Formula	Symmetry	Case	Method	Remark	Result
NbGa (110)	I41/amd	d_slab = 7.7 Å	r²SCAN	-	electronic density of states near the Fermi level (within about 0.2 eV) 0.513 states/eV per atom
4H-SnS2	-	chromium-on-tin substitution, 1 of 8 replaced	HSE	doubtful: it includes the strain energy of another functional's geometry	substitution energy 0.05 eV
Na6FeS4	P63mc	Sb substituting for Fe, 1 in 4	SOGGA	-	electronic density of states near the Fermi level (within about 0.4 eV) 0.278 states/eV per atom; DOS spin polarization near E_F -84.51 %; M_tot per cell 11.02 Bohr magnetons; max. atomic spin moment m_s 3.031 Bohr magnetons
Mg2HgS3	Fdd2	(010) surface, 12.1 Å film	optB88-vdW	-	calculated smallest direct gap 2.019 eV
AgIn2AsSe2 (100)	I-4m2	d_slab = 6.4 Å	GGA-PBEsol	-	WF 4.71 eV
Pt2PdTe6 (11-20)	P-31m	d_slab = 10.5 Å	HSE12s	doubtful: it includes the strain energy of another functional's geometry	surface energy 0.48 J/m2
InMnF3 (100)	Ama2	d_slab = 6.1 Å	r2SCAN+rVV10	not the ground state	IP 5.11 eV
NbCo2Te3	P21/m	sheet, 1 layer	rVV10	-	mean nearest-neighbour distance 2.585 Å; thickness t measured between outermost atomic centres 3.958 Å; unit-cell parameter a 3.746 Å; b-axis lattice constant 10.72 Å
ordered Hf0.5Zr0.5TaTe4	P-3m1	iodine-on-tellurium substitution (site 1 of 4), 1 of 24 replaced	HSE06+D3(BJ)	-	substitution energy -0.45 eV
Hf2ZrC2N (11-20)	P3m1	d_slab = 9.8 Å	MACE-MPA-0 (machine-learned potential)	-	surface energy 2.98 J/m2
Ni3AuInBi	P3m1	-	r²SCAN	-	electronic density of states near the Fermi level (within about 0.4 eV) 0.541 states/eV per atom
BaCu3O4	Cmmm	cesium-on-barium substitution, 1 of 4 replaced	r²SCAN	-	unit-cell parameter a 5.471 Å; b-axis lattice constant 10.95 Å; cell length c 4.145 Å; avg. dopant–NN distance (8 neighbors) 3.073 Å; volumetric strain based on volume per atom 3.905 %
Hf4InC2Sb (11-20)	P-6m2	d_slab = 8.3 Å	GGA-PBEsol	doubtful	electronic density of states near the Fermi level (within about 0.2 eV) 0.538 states/eV per atom
Hf3Ni2Ge3	Cmcm	-	SevenNet-0 (machine-learned potential)	-	G_VRH 33.86 GPa; Young's modulus (Voigt–Reuss–Hill average) 94.53 GPa; isotropic Poisson ratio (VRH) 0.396
RhPdAgIn	F-43m	-	MACE-MPA-0 (machine-learned potential)	-	volume 16.8 A^3/atom
LaMn2GeSi	I4mm	-	SevenNet-0 (machine-learned potential)	-	elastic constant C44 42.04 GPa; isotropic Poisson ratio (VRH) 0.335; polycrystalline longitudinal elastic wave velocity v_l 4.638 km/s; transverse wave speed c_T in a polycrystalline solid 2.309 km/s; elastic Debye temperature θ_D 296.1 K